Simulation summary

Task: estimate the r2SCAN meta-GGA result for Ni4GdSi (Cmmm, #65).
Answer: ΔH_f -0.56 eV per atom

Task: estimate the r2SCAN+U result for Fe2Rb2O5 (P4/nmm, #129).
Answer: ΔH_f -1.35 eV per atom

Task: estimate the r2SCANh result for CaLu2O4 (Fd-3m).
Answer: ΔH_f -3.65 eV per atom

Task: estimate the GGA-PBE result for TiZrGe (I4/mmm, #139).
Answer: ΔH_f -0.74 eV per atom